1. RhCu4 (I4/m), (101) surface: r²SCAN WF 4.77 eV
2. Suzuki-type Li6MgBr8 (Fm-3m): HSE06 computed bandgap energy 5.96 eV
3. melilite-type Ba₂ZnGe₂OS₆: r2SCAN+rVV10 net magnetization 0.00 μ_B/atom
4. CaMg4Ag2 (P42/mnm): anisotropic Eliashberg theory in r2SCAN superconducting transition temperature from anisotropic Eliashberg theory in r2SCAN, including any correction for spin-orbit coupling 0.0 K
5. D019 trititanium aluminide, (0001) face: r²SCAN WF 4.32 eV
6. orthorhombic Ra₂Y₂O₅ (Pbam): Boltzmann equation in r2SCAN ratio of coherence conductivity κc to total lattice thermal conductivity κL at room temperature (BTE with the r2SCAN functional) 15.37 %, highest-to-lowest directional ratio of lattice thermal conductivity κl at room temperature obtained by solving the BTE with r2SCAN force constants 1.16, minimum principal component of κph(300 K) from the BTE at the r²SCAN level 2.07 W/mK, average phonon linewidth-to-frequency ratio at room temperature from the Boltzmann transport equation with r2SCAN 4.07 %, directionally averaged lattice contribution to the thermal conductivity at room temperature (DFT, r2SCAN) 2.18 W/mK
7. rhombohedral CdIn₄Sb₄S (R3m): r2SCAN+rVV10 mass per unit volume 5.51 g cm⁻³, energy above the lowest-energy combination of other phases 36 meV/atom, crystal binding energy relative to isolated atoms 2.90 eV atom⁻¹, density of states at the Fermi energy 0.00 per eV per atom
8. cubic calcium indate (Fd3̄m): HSE06 computed bandgap energy 3.56 eV [experiment: CaIn2O4 (Pnma): band gap 3.2 eV (powder, approximate, RuO2-loaded photocatalyst)]